Task: estimate the rev-vdW-DF2 result for the dissociation of adsorbed AlHI2 into adsorbed AlI2 and H on the Al/Co-terminated CoAl(110) surface (remark: this method puts whole depositions too far uphill; an adsorbate has partly split; a bond is so stretched that an adsorbate may be little more than its pieces).
Answer: ΔE_rxn (species adsorbed separately) -0.43 eV

Q: What does ωB97X-D3(BJ) give for gaseous HfCl(OH)⁺ (doublet, cation of: chloro(hydroxo)hafnium)?
A: The net Hirshfeld charge on the Hf atom is 1.11 e, the net Hirshfeld charge on the Cl atom is -0.05 e, the Hirshfeld charge of the hydroxo ligand is -0.06 e, the Hirshfeld spin density on Hf is 0.97, the Hirshfeld spin density on Cl is 0.02 and the spin population (Hirshfeld) of the hydroxido ligand is 0.01.

Q: What does r2SCAN+rVV10 give for the reaction N2H4(g) → N2H3* + H* (dissociative adsorption; N2H3 goes to the Al rest atom and H to the Al adatom) at an adatom and the nearest rest atom (bare Al and bare Al) on clean AlN(0001)-(2×2) with Al adatoms (A = 1.00 nm² per surface cell)?
A: The d(N–Al) at the TS (bond formed) is 1.88 angstrom, the d(H–Al) at the TS (bond formed) is 1.95 angstrom, the transition-state interatomic distance of the N–H bond broken in the reaction is 1.55 angstrom and the lower-bound estimate of the transition structure's imaginary frequency is 1051 cm-1.

Task: estimate the ωB97M-V without VV10//ωB97X-D3(BJ) result for gaseous SiCl3(NEtMe) (name: trichloro(ethylmethylamino)silane).
Answer: net dipole moment 2.64 D

Task: estimate the RPBE//PBE0-D3(BJ) result for the gas-phase reaction Mo((CH3)3CN)2Cl2 → Mo((CH3)3CN)(NH)Cl2 + CH3C(CH2)CH3 (remark: the same calculation in ωB97M-V missed its lab check on main-group barriers).
Answer: ΔH‡ at 298 K for one step 209.0 kJ mol⁻¹

Task: estimate the r2SCAN ΔSCF on r2SCAN+rVV10 geometries result for an F atom (bonded to C of the surface) of reacted ClF3 (split into ClF (with no bond to the surface), CH3F (with CH3 from the slab, with no bond to the surface) and F (on Si)) on amorphous SiO2 with 4.1 Si-CH3 per nm² (coverage 0.69 per nm²) (remark: not checked against measurements; one small patch, and a learned potential made the glass; other products may be lower).
Answer: F 1s core-electron binding energy (CEBE) shift referenced to the mean CEBE of the inequivalent F atoms attached to Cl in an isolated ClF3 molecule -1.97 eV, initial-state part of the F 1s shift (relative to F bonded to Cl in gaseous ClF3, the mean over its unlike such atoms) -2.10 eV and final-state (screening) part of the F 1s shift (relative to F bonded to Cl in gaseous ClF3, the mean over its unlike such atoms) 0.13 eV

Task: estimate the HSE06 result for a Ge vacancy near the interface of pseudomorphic Si0.5Ge0.5 on Si(001) (2.1 Å into the Si0.5Ge0.5 from interface 1, at a site bonded to 2 Ge + 2 Si) (remark: one site in one model; this method missed its lab check).
Answer: vertical trap level above EV of Si0.5Ge0.5, charge state 0 → -1 0.45 eV, ionic relaxation energy in charge state -1 after a vertical transition from charge state 0 0.15 eV, vertical trap level above EV of Si0.5Ge0.5, charge state -1 → 0 0.16 eV, ionic relaxation energy in charge state 0 after a vertical transition from charge state -1 0.14 eV and configuration coordinate displacement ΔQ for the 0/-1 transition 2.9 amu^½ Å

Task: estimate the PBE0-D3(BJ)//ωB97X-D3(BJ) result for the gas-phase dissociative ionization e⁻ + SiH2Me → SiHMe + H⁺ + 2 e⁻ (remark: not checked against measurements).
Answer: thermodynamic threshold energy at 0 K 16.60 eV

Task: estimate the r²SCAN result for an O atom (bonded to 4 Zn; 2.54 Å from the defect) at an O vacancy (charge +2; the missing O was bonded to 2 In and 2 Zn; nearest metals Zn at 2.3 Å, In at 2.4 Å, Zn at 2.5 Å, In at 2.6 Å and Zn at 3.0 Å) in amorphous indium gallium zinc oxide with an atomic ratio of In:Ga:Zn = 5:1:6 (remark: such values missed their lab check; a learned potential made the glass).
Answer: nuclear quadrupole coupling constant C_Q of ¹⁷O 1.91 MHz and EFG asymmetry parameter η 0.69

Task: estimate the r2SCAN+rVV10 on rescaled PBEsol geometries result for the [3-31] step on the (110) surface of tungsten disilicide (WSi2) (C11b structure, unreconstructed, one layer high, from the vicinal (4 3 -3) surface with terraces 7.9 Å wide) (remark: such dipoles came out smaller than the few measured ones).
Answer: step-induced dipole moment μ per edge repeat (μ > 0 lowers the work function) -0.026 D

Q: What does RPBE//rev-vdW-DF2 give for the reaction Ru(cyclo[C(CH(CH3)2)CHCHC(CH2)CHCH])* → Ru* + cyclo[C(CH(CH3)2)CHCHC(CH2)CHCH]* on Ru(0001) (remark: this method puts whole depositions too far uphill)?
A: The ΔE_rxn (species adsorbed separately) is -0.37 eV.

Task: estimate the HSE06 result for antimony on a lattice site neighboring the carbon interstitial in c-silicon (charge +2, spin 1/2, about Cs symmetry, nucleus: Si with 4 Si at 2.33 to 2.36 Å, 3.36 Å from the atom with the most spin, mean of 2 alike) (remark: the isotropic part lacks core polarization).
Answer: isotropic HFCC of ²⁹Si -20.3 MHz and silicon-29 dipolar hyperfine coupling constant (A∥ − A_iso)/2 -5.20 MHz